Simulation summary

compound, space group, system, method, remark, result
tantalum vanadium carbide Ta2VC3, No. 139, +0.75% biaxial strain in the (001) plane, r²SCAN, -, D(E) averaged from about 0.2 eV below to about 0.2 eV above EF 0.395 states/eV per atom; elastic strain energy 2.968 meV per atom; mean in-plane normal stress in the tension-positive convention 5.819 GPa
rock-salt ScBi, Fm-3m, -, LDA, -, D(E) averaged from about 0.2 eV below to about 0.2 eV above EF 0.198 states/eV per atom; average Fermi velocity 6.553 10⁵ m/s
ordered Zr0.5Ti0.5Si, No. 47, -, GGA-PBEsol, -, D(E) averaged from about 0.2 eV below to about 0.2 eV above EF 0.509 states/eV per atom; average Fermi velocity 4.666 10⁵ m/s
AlCu intermetallic, No. 166, -, GGA-PBEsol, -, D(E) averaged from about 0.2 eV below to about 0.2 eV above EF 0.334 states/eV per atom
bismuth titanium oxide BiTiO3, No. 221, -, LDA, -, D(E) averaged from about 0.2 eV below to about 0.2 eV above EF 0.449 states/eV per atom
HfNbSeSTe2, -, "sheet, +4.8% uniaxial strain in its plane, at right angles to a shortest lattice vector, other dimensions held", LDA, doubtful, D(E) averaged from about 0.2 eV below to about 0.2 eV above EF 0.619 states/eV per atom
rocksalt AgF, -, +1.2% uniaxial strain along [001], revPBE, doubtful, D(E) averaged from about 0.2 eV below to about 0.2 eV above EF 0.161 states/eV per atom
ReVS2Se2, No. 156, at 1.5 GPa, optB86b-vdW, -, D(E) averaged from about 0.2 eV below to about 0.2 eV above EF 0.891 states/eV per atom
CoPd2NiAl4, I4mm, -, WC, -, D(E) averaged from about 0.2 eV below to about 0.2 eV above EF 0.523 states/eV per atom; spin polarisation of the electronic states near the Fermi level -8.24 %; maximum atom-resolved spin moment 0.379 μ_B
Li2LaCd, Fm-3m, on the lattice of Li2LaIn, r²SCAN, -, D(E) averaged from about 0.2 eV below to about 0.2 eV above EF 1.034 states/eV per atom; average Fermi velocity 2.966 10⁵ m/s
B2 RuAl, -, -, revPBE, -, D(E) averaged from about 0.2 eV below to about 0.2 eV above EF 0.813 states/eV per atom; average Fermi velocity 5.449 10⁵ m/s
ordered Sn0.5Ge0.5, No. 194, -, GGA-PBEsol, -, D(E) averaged from about 0.2 eV below to about 0.2 eV above EF 0.510 states/eV per atom; average Fermi velocity 9.849 10⁵ m/s; GH 13.31 GPa; Young's modulus (Voigt–Reuss–Hill average) 36.85 GPa; energy difference ΔE with respect to the P-3m1 phase 21.37 meV per atom; VRH Poisson's ratio 0.384
RbHf2PCl6, No. 123, -, r2SCAN+rVV10, -, D(E) averaged from about 0.2 eV below to about 0.2 eV above EF 1.073 states/eV per atom
TaPtS4, -, "sheet, +3% biaxial strain in its plane", RPBE+SOC, -, D(E) averaged from about 0.2 eV below to about 0.2 eV above EF 0.568 states/eV per atom
VCoB2, I-4m2, at 2.5 GPa, GGA-PBE, -, D(E) averaged from about 0.2 eV below to about 0.2 eV above EF 0.488 states/eV per atom
strontium copper oxide SrCu2O3, No. 65, -, r²SCAN, -, D(E) averaged from about 0.2 eV below to about 0.2 eV above EF 0.304 states/eV per atom
Ta3Al intermetallic, No. 223, -, r²SCAN, -, D(E) averaged from about 0.2 eV below to about 0.2 eV above EF 1.333 states/eV per atom; c11 295.1 GPa; c12 130.8 GPa; c44 -1554 GPa
MnCrAl2, Fm-3m, -, r2SCAN+rVV10, -, D(E) averaged from about 0.2 eV below to about 0.2 eV above EF 0.385 states/eV per atom; average Fermi velocity 4.504 10⁵ m/s; spin polarisation of the electronic states near the Fermi level -66.64 %; maximum atom-resolved spin moment 2.457 μ_B
GeScGaS4, No. 160, on the lattice of GeScSbS4, rVV10, -, D(E) averaged from about 0.2 eV below to about 0.2 eV above EF 0.223 states/eV per atom
Co2Ag2Al3 intermetallic, No. 8, -, LDA (VWN), -, D(E) averaged from about 0.2 eV below to about 0.2 eV above EF 0.500 states/eV per atom
hafnium molybdenum nitride Hf3MoN4, No. 44, on the lattice of Hf3ZrN4, LDA, -, D(E) averaged from about 0.2 eV below to about 0.2 eV above EF 0.427 states/eV per atom
vanadium selenide VSe2, -, "sheet, +1.5% uniaxial strain along a shortest lattice vector", GGA-PBE, -, "D(E) averaged from about 0.2 eV below to about 0.2 eV above EF 0.474 states/eV per atom; spin polarisation of the electronic states near the Fermi level -7.14 %; maximum atom-resolved spin moment 0.768 μ_B; elastic strain energy 1.196 meV per atom; in-plane uniaxial stress (+ tensile, − compressive) 0.951 N/m"
cobalt ruthenium nickel germanide CoRuNi2Ge4, No. 6, -, GGA-PBE, -, D(E) averaged from about 0.2 eV below to about 0.2 eV above EF 0.406 states/eV per atom
ordered W0.8Mo0.2N, No. 187, +2% biaxial strain in the (0001) plane, LDA, -, D(E) averaged from about 0.2 eV below to about 0.2 eV above EF 0.558 states/eV per atom
iron aluminum silicide Fe3AlSi, No. 221, -, GGA-PBE, doubtful, D(E) averaged from about 0.2 eV below to about 0.2 eV above EF 0.626 states/eV per atom; spin polarisation of the electronic states near the Fermi level -33.11 %
ordered Zr0.5Ti0.5Si2, No. 22, +0.8% biaxial strain in the (001) plane, GGA-PBE, -, D(E) averaged from about 0.2 eV below to about 0.2 eV above EF 0.367 states/eV per atom; mean in-plane normal stress in the tension-positive convention 2.265 GPa
Ti2CS2, I4/mmm, at 4 GPa, PBE+D3(BJ), doubtful, D(E) averaged from about 0.2 eV below to about 0.2 eV above EF 0.279 states/eV per atom
Ta4Ge3C, No. 215, -, GGA-PBE, -, D(E) averaged from about 0.2 eV below to about 0.2 eV above EF 0.532 states/eV per atom
AuCd3, Pm-3m, +1.6% biaxial strain in the (001) plane, GGA-PBEsol, -, D(E) averaged from about 0.2 eV below to about 0.2 eV above EF 0.292 states/eV per atom; elastic strain energy 0.492 meV per atom; mean in-plane normal stress in the tension-positive convention 0.633 GPa
vanadium zirconium sulfide VZrS4, No. 10, -, PBE+D3(BJ), -, D(E) averaged from about 0.2 eV below to about 0.2 eV above EF 0.507 states/eV per atom; spin polarisation of the electronic states near the Fermi level 80.28 %; maximum atom-resolved spin moment 0.902 μ_B
ordered NbAs0.25P0.75, No. 25, +1.5% uniaxial strain along [010], WC, doubtful, D(E) averaged from about 0.2 eV below to about 0.2 eV above EF 0.139 states/eV per atom
PbSnGeTe4, -, "sheet, +1.6% biaxial strain in its plane", PW91, -, D(E) averaged from about 0.2 eV below to about 0.2 eV above EF 0.515 states/eV per atom